Compound; Functional; Remark; Defect formation energy at the boundary minus that of the same defect in bulk NiAl [eV]
diffusion of the interstitial C along the Σ9 (221)[1-10] symmetric tilt grain boundary in CsCl-type NiAl; DFT (PBEsol); not checked against measurements; -1.06